DFT results

| compound | symmetry | case | method | remark | result |
|---|---|---|---|---|---|
| the reaction Ru(CH2CHCHCH2)(PhEt)* + O* → Ru(cyclo[C(CHCH3)CHCHCHCHCH])(CH2CHCHCH2)* + OH* on Ru(10-11) | - | PhEt: ethylbenzene | r2SCAN+rVV10//rev-vdW-DF2 | the same calculation in rev-vdW-DF2 missed its lab check; the barrier may be far too high, as the path may not begin at the reactant's lowest pose | reaction barrier referenced to the separately adsorbed reactants 1.60 eV |
| ferroelectric LiTaO3 | R3c | interstitial Ti | r²SCAN | the guest may have taken a host atom's site | minimum Ti–O interatomic distance in charge state +4 1.90 angstrom; minimum Ti–O interatomic distance in charge state +3 2.00 angstrom; minimum Ti–O interatomic distance in charge state +1 2.06 angstrom; minimum Ti–O interatomic distance in charge state 0 2.08 angstrom |
| sinoite (Si2N2O) | - | (V_Si + H_i) complex, charge -2, spin 1/2, about C1 symmetry, nucleus: Si with 1 O at 1.62 Å and 3 N at 1.69 to 1.75 Å, 1.69 Å from the atom with the most spin | r2SCAN on HSE06 geometries | - | ∫(ρ↑ − ρ↓) dV over the atom's Voronoi cell -0.002 electrons |
| gaseous AlMe2(dmp) | - | name: (3-dimethylaminopropyl)dimethylaluminium | binary-encounter-Bethe (BEB) theory on Hartree-Fock orbitals with an ωB97M-V threshold | not checked against measurements | k_iz (Maxwellian, T_e = 2 eV) 6.5e-16 m³/s; k_iz (Maxwellian, T_e = 3 eV) 4.9e-15 m³/s; k_iz (Maxwellian, T_e = 5 eV) 3.1e-14 m³/s; k_iz (Maxwellian, T_e = 10 eV) 1.6e-13 m³/s |
| Si(100)-(2×1), with one H on each dimer atom | - | etch step (*Si)2SiCl2 + HCl(g) → (*Si)SiCl3 + *SiH (HCl breaking the Si-Si back bond; once the site has reacted with 1 HCl), 1.18 nm² cell | ωB97M-V//r2SCAN+rVV10 | not checked against measurements; other bonds change too | reaction energy from the separated reactants to the product 0.97 eV |
| gaseous CFCl | - | name: chlorofluoromethylene | r2SCAN-D4//ωB97X-D3(BJ) | this method's mean absolute error is over its lab check's limit | vertical IP 10.64 eV; EA_ad 1.25 eV |
| amorphous Ta2O5 surface bearing 4.7 OH groups per nm² | - | HfCl4 adsorbed on a full inhibitor layer of butylphosphonic acid (bound by BuPO3H2 + OH* → PC4H10O3* + H2O; 4.7 per nm²), in-plane cell area 1.27 nm² | HSE06-D3(BJ)//r2SCAN+rVV10 | not checked against measurements; one patch of a glass that a learned potential made; the slab has a lower form | molecular ΔE_ads (negative for binding) -0.58 eV |
| Ce-doped t-Hf0.5Zr0.5O2 (P42/nmc, 6.25% Ce on cation sites) | - | coherent with the (111) plane of the polar phase at -1% biaxial strain, in its own most stable orientation, one SQS supercell (Hf15Zr15Ce2O64) | r²SCAN | not checked against measurements | calculated energy gap (counting any defect levels) 2.69 eV |
| Ir | No. 225 | randomly distributed H interstitials, 12.0 for every 100 atomic sites of the perfect crystal | GGA-PBEsol | - | density 22.2 g/cm³; relative volume difference from the pristine crystal with the same number of sites (uncertain by 0.5 percentage points or more) 2.2 % |
| gas-phase dissociative electron attachment e⁻ + HfCpMe2 → HfMe2⁻ + Cp | - | - | PBE0-D3(BJ)//ωB97X-D3(BJ) | not checked against measurements | thermodynamic threshold (T = 0 K) 4.04 eV |
| surface reaction Rh(CH3)(CO)2_ads → Rh(CO)2_ads + CH3_ads over Rh(111) | - | - | harmonic transition-state theory on optB88-vdW//rev-vdW-DF2 | the same calculation in rev-vdW-DF2 missed its lab check on barriers | log10 of the forward rate constant in s⁻¹ at 200 °C 9.6; log10 of the forward rate constant in s⁻¹ at 300 °C 10.1; log10 of the forward rate constant in s⁻¹ at 400 °C 10.5; common logarithm of the rate constant of the back reaction in s⁻¹ per site, at 300 °C and unit coverages 10.1 |
| InGaZnO4 (amorphous, quench rate = 270 K/ps) | - | Ga atom (bonded to 4 O; 3.95 Å from the defect) at interstitial H (charge -1; as a hydroxyl; nearest metals Zn at 2.5 Å, In at 2.7 Å, Ga at 2.9 Å, In at 3.0 Å and In at 3.0 Å) | LAK on r2SCAN geometries | such values missed their lab check; a learned potential made the glass; it may ionize in a larger cell; metals trap two of the electrons, and in HSE06 such forms are almost never as stable as charge +1 | ⁷¹Ga quadrupole coupling C_Q (eQV_zz/h) 16.3 MHz |